Simulation summary

| Compound | Space group | System | Theory | Lowest zone-centre optic mode frequency (negative when imaginary) [cm^-1] |
|---|---|---|---|---|
| CsRb2Br3 | P-3m1 | on the lattice of CsRb2Cl3 | r2SCAN meta-GGA | 56.44 |
| FeCo₂PdN | P4/mmm | sheared by +1.12% between the [110] and [001] axes | MACE-MPA-0 (machine-learned potential) | 86.13 |
| Sr₂ZrSnO₆ | Pm | - | SevenNet-0 (machine-learned potential) | 53.16 |
| H₄SnNCl₃ | R3 | - | DFT-LDA | 57.14 |
| FeSi2 | Fm-3m | +0.5% biaxial strain in the (111) plane | HSE06 hybrid DFT | 274.9 |
| Ba₄Pt₂ZnCuSb₄ | Imm2 | -2% [001] uniaxial strain | PET-OMat-S (machine-learned potential) | 40.85 |
| A15 V₃Sn | - | - | DFT (PBEsol) | 92.44 |
| Zr₄AgGa | I422 | -1.6% [100] uniaxial strain | DFT (PBEsol) | 94.22 |
| Ni₃Ga₂Zn | P3̄m1 | - | SevenNet-0 (machine-learned potential) | 84.16 |
| Ti₄ZnInP₂ | P6̄m2 | - | DFT (PBEsol) | 76.04 |
| BeMgSn2Sb4 | I-42m | - | PET-OMat-S+D3(BJ) (machine-learned potential) | 48.15 |
| MgLa₂Y | P4mm | (001) in-plane biaxial strain of +0.8% | SOGGA | 67.10 |